{"compound": "ZnGeTeO6", "space_group": "P312", "method": "HSE06", "theoretical direct gap E_g^dir [eV]": 4.07, "theoretical fundamental gap including spin–orbit effects [eV]": 3.93, "theoretical lowest direct bandgap including spin-orbit interaction [eV]": 4.08}
{"compound": "Na2AgMnCl5", "space_group": "Cmc21, orthorhombic", "method": "r²SCAN+U", "theoretical direct gap E_g^dir [eV]": 3.57}